Computed values

At the r²SCAN level, the Hg1 P4 (010) surface [#14] (10.4 Å slab) shows a VBM depth below vacuum of 5.10 eV.
According to GGA-PBEsol, manganese replacing hafnium (Mn(Hf)) in C15 HfV2 [#227] (1 in every 8 substituted) has a density of states within about 0.4 eV of the Fermi energy of 1.708 states/eV per atom.